First-principles data

| compound | method | remark | reaction energy (each species adsorbed separately) [eV] |
|---|---|---|---|
| c-[C(CCH3)CHCH(O)CHCH]* + O* → c-[C(CCH2)CHCH(O)CHCH]* + OH* on Ru(10-11) | optB88-vdW//rev-vdW-DF2 | not checked against measurements | 0.32 |